Ir3 Zn5 (Cmmm) / r2SCAN / mean Bader basin volume (Ir): 18.6 Å³ / mean Bader basin volume (Zn): 10.7 Å³
V8Ga3 (C2/m) / r2SCAN / shear modulus: 80.7 GPa / Young's modulus: 204 GPa / Poisson ratio: 0.26 / density: 6.78 g/cm³ / hydrostatic bulk modulus: 142 GPa / universal anisotropy index: 0.72
Cs1 Na1 Te2 Zn1 (C2/c) / r2SCAN+rVV10 / nearest neighbours (Zn–Te): 2.66 Å / nearest neighbours (Na–Te): 3.02 Å / nearest neighbours (Cs–Te): 3.87 Å
Mg3Ir2Ag (P4/mmm) / r2SCAN / nearest neighbours (Mg–Ir): 2.65 Å / nearest neighbours (Mg–Ag): 2.85 Å
C₂₀H₃₀Cl₂MnN₈O₄ (P1̄) / r2SCAN+rVV10 / volume: 9.5 Å³ per atom
Cr1 Fe11 Si4 (R3̄m) / r2SCAN / volume: 11.1 Å³ per atom
Cl2 Hg1 O2 Pb1 Sr1 (Cm) / r2SCAN / bulk over shear modulus: 2.69 / longitudinal sound speed: 3.16 km/s / transverse sound speed: 1.57 km/s / mean sound speed: 1.77 km/s / Debye temperature: 188 K / minimum lattice thermal conductivity: 0.45 W/(m K)
Fe8Co (I4/mmm) / r2SCAN / mean Bader charge (Fe): 0.03 e / mean Bader charge (Co): -0.27 e